Computed values

At the SevenNet-0 (machine-learned potential) level, Cs2PdHgI5Cl (Fmm2) (remark: doubtful: the cell and its end members may not have kept one structure) shows a ΔH_mix relative to Cs₂PdHgCl₆ (I4/mmm) and Cs₂PdHgI₆ (I4/mmm) of 3.555 meV/atom.